Calculated properties

wurtzite AlN [P63mc], Ca on Al's site next to Ga on Al's site, charge 0, spin 1/2, about C1 symmetry, nucleus: Al with 4 N at 1.86 to 1.93 Å, 1.93 Å from the atom with the most spin by DFT-HSE06 (remark: the isotropic part lacks core polarization) => aluminum-27 A-tensor principal value closest to zero -20.3 MHz, aluminum-27 A-tensor principal value ranked second by magnitude -22.6 MHz, aluminum-27 A-tensor principal value with the largest magnitude -23.5 MHz